Computed values

KAuF4 (space group I4/mcm) was studied in DFT-LDA (remark: without LO-TO splitting), where its maximum zone-center phonon frequency (no LO-TO splitting) equals 598 cm^-1.